cubic BN, boron on the nitrogen site (B_N), charge -1, spin 1/2, about C3v symmetry, nucleus: B with 4 B at 1.60 to 1.73 Å, part of the defect and with the most spin / r²SCAN on HSE06 geometries (remark: in a test radical the isotropic part was over 25% off the all-electron value) / ¹¹B Fermi contact term A_iso 19.8 MHz / axial part b of the boron-11 hyperfine tensor (where A∥ = a + 2b) 32.7 MHz